Simulation summary

compound  space group  case  method  remark  result  expt.
orthorhombic CrMnO<sub>4</sub>  Cmmm, #65  neutral oxygen vacancy defect (Vac<sub>O</sub>) (next to 1 Cr and 2 Mn), 24-atom host supercell, chemical potentials taken from the elemental phases  DFT (PBEsol)  -  formation energy 3.17 eV  -
tetradymite-type Sb2SeTe2  R-3m  Ti substituting for Sb, 12.5% Ti  r²SCAN+rVV10  -  net spin moment of the cell 1 μB; largest spin moment on one atom 0.841 μB  -
monoclinic PdCd<sub>2</sub>Al  Pm, #6  -  MACE-MPA-0 (machine-learned potential)  -  formation energy -0.27 eV/atom  -
trigonal Ge<sub>7</sub>C  P3m1, #156  phosphorus on the germanium site (P<sub>Ge</sub>) (site 5 of 7), 1/28 substitution  r2SCAN meta-GGA  -  density of states within about 0.4 eV of the Fermi level 0.136 states/eV per atom  -
(010)-oriented orthorhombic TiCoSi surface  Pnma, #62  film thickness 7.3 Å  DFT (PBEsol)  -  mean distance to the nearest neighbour 2.312 Å; distance between the film's outermost nuclei 5.911 Å; shortest distance between two atoms 2.231 Å  -
Zn3S2Se  Cm  neutral Zn vacancy (site 5 of 6), 36-atom cell  DFT (PBEsol)  -  mean outward shift of the defect site's first shell of neighbours -0.083 Å; largest shift of a host atom 0.227 Å  -
rock-salt ScN  -  tantalum on the scandium site (Ta<sub>Sc</sub>), 1/16 substitution  PBE+rVV10L  -  density of states within about 0.4 eV of the Fermi level 0.112 states/eV per atom  -
(010)-oriented monoclinic Mg<sub>3</sub>ZnO<sub>4</sub> surface  C2/m, #12  film thickness 7.6 Å  DFT (PBE)  -  calculated band gap 1.29 eV  -
trigonal GaAlTe<sub>2</sub>  P3m1, #156  -  PBE+D3(BJ)  -  formation energy -0.30 eV/atom  -
(001)-oriented Au surface  -  film thickness 6.2 Å  DFT (PBE)  -  surface energy 0.91 J/m2  Au (Fm-3m): mean surface energy 1.41 J/m² (at melting point, in vacuum, zero creep)
zinc-blende SiGe  F-43m  -  r2SCAN meta-GGA  -  lattice constant a 5.558 Å  -
trigonal PdTeSe  P3m1, #156  -  rSCAN  -  density of states within about 0.4 eV of the Fermi level 0.450 states/eV per atom  -
tetragonal RuIr  P4/mmm, #123  -  DFT (PBEsol)  doubtful: it includes the strain energy of another functional's geometry  formation energy -0.01 eV/atom  -
vacancy-ordered double perovskite Rb<sub>2</sub>WCl<sub>6</sub>  -  neutral rubidium vacancy defect (Vac<sub>Rb</sub>), 36 atoms/cell  r2SCAN meta-GGA  -  mean outward shift of the defect site's first shell of neighbours 0.012 Å; largest shift of a host atom 0.044 Å  -
rhombohedral YAlO<sub>3</sub>  R-3c, #167  -  DFT (PBE)  -  lattice constant a 5.305 Å; lattice constant c 12.75 Å; density 5.254 g/cm³; mean distance to the nearest neighbour 1.975 Å; mean distance from Y to its 3 nearest neighbours 2.246 Å  YAlO3 (orthorhombic perovskite, Pnma): density 5.35 g/cm³
1T-SnS<sub>2</sub>  -  atomically thin sheet, 3-layer-thick film  HSE06 hybrid DFT  -  calculated band gap 2.30 eV  SnS2 (P-3m1): band gap 2.27 eV (monolayer)